Simulation summary

formula, system, theory, remark, s-electron gain inside the atomic sphere vs. the same atom with no defect
glassy InGaZnO4, "In atom (with a share of the trapped electrons; neighbours O at 2.06, 2.31, 2.31 and 2.38 Å; nearest metal Zn at 2.86 Å; 1.63 Å from the defect) at an O vacancy (charge 0; the missing O was bonded to 3 In and 1 Zn; nearest metals Zn at 1.6 Å, In at 1.6 Å, In at 2.3 Å, In at 2.5 Å and Ga at 3.6 Å)", DFT (r2SCAN), a learned potential made the glass, 0.12